Mg2ZnV2O8 (C2/m, monoclinic) by HISS => orientationally averaged effective hole mass (harmonic average) 1.454 m_0, GH 67.01 GPa, VRH Young's modulus 171.9 GPa, highest Γ-point phonon frequency of the simulation cell 938.5 1/cm, mixing enthalpy with respect to R-3m Mg3V2O8 and R-3m Zn3V2O8 -1.832 meV atom⁻¹, polycrystalline Poisson's ratio ν (Hill average) 0.283
Pb4SnSTe4 (Cm) by r2SCAN (remark: doubtful) => orientationally averaged effective hole mass (harmonic average) 0.096 m_0
Al2S2Te (C2/m, monoclinic) by r2SCAN+D3(BJ) => orientationally averaged effective hole mass (harmonic average) 0.365 m_0, GH 18.57 GPa, VRH Young's modulus 45.94 GPa, polycrystalline Poisson's ratio ν (Hill average) 0.237
NaSrAs (F-43m, cubic) by r2SCAN (remark: doubtful) => orientationally averaged effective hole mass (harmonic average) 1.267 m_0
CsRbO (R3m, rhombohedral) by PBEsol (remark: doubtful) => orientationally averaged effective hole mass (harmonic average) 5.538 m_0
WMoS2Se2 (C2/m, monoclinic) by r2SCAN+D3(BJ) => orientationally averaged effective hole mass (harmonic average) 0.873 m_0
Sr4Al2Ge2AsP (Pm, monoclinic) by r2SCAN => orientationally averaged effective hole mass (harmonic average) 0.220 m_0, GH 21.83 GPa, VRH Young's modulus 54.89 GPa, mixing enthalpy with respect to P21/m Sr2AlGeP and P21/m Sr2AlGeAs 0.495 meV atom⁻¹, polycrystalline Poisson's ratio ν (Hill average) 0.257, longitudinal wave velocity of the polycrystalline aggregate 4.239 km/s
HfTeSe4 (P2/m), sheet, 1 layer by vdW-DF2 => orientationally averaged effective hole mass (harmonic average) 0.252 m_0
PbMgAsO4F (C2/c, monoclinic) by mBJ => orientationally averaged effective hole mass (harmonic average) 2.241 m_0
ordered Sn0.5Ge0.5Se (P21/c, monoclinic), 2D form, thickness of 2 layers by LDA => orientationally averaged effective hole mass (harmonic average) 0.628 m_0
MgAl2Se4 (R-3m, rhombohedral), 2D form, 1-layer slab by r2SCAN+D4 => orientationally averaged effective hole mass (harmonic average) 0.585 m_0
Rb2GeBr2I2 (I4/mmm, tetragonal) by r2SCAN => orientationally averaged effective hole mass (harmonic average) 0.176 m_0